Q: What does r2SCAN+rVV10 give for SnGe9 [I-4]?
A: The E_f is 0.0 eV per atom.

Q: What does r²SCAN give for tetragonal Li₂TeO₄ [P4₁22]?
A: The E_f is -1.7 eV per atom.

Q: What does r2SCAN+D4 give for ZrPo3 [P21/m]?
A: The E_f is -0.6 eV per atom.

Q: What does r²SCAN give for hexagonal Co₂B [P6₂22]?
A: The E_f is -0.2 eV per atom.

Measurements on Bi2O3 (monoclinic, P21/c) find a formation enthalpy of -574 kJ/mol (298 K).
Q: What does r²SCAN give for cubic Bi₂O₃ [P23]?
A: The E_f is -1.2 eV per atom.

Task: estimate the r2SCAN+U result for rhombohedral Zn₂Ni₃O₈ [R-3m].
Answer: E_f -0.9 eV per atom

Q: What does r²SCAN give for orthorhombic NbMnCo₂ [Imm2]?
A: The E_f is -0.1 eV per atom.

Q: What does r²SCAN give for hexagonal Ni₃Pt₃GeSi₂ [P-62m]?
A: The E_f is -0.5 eV per atom.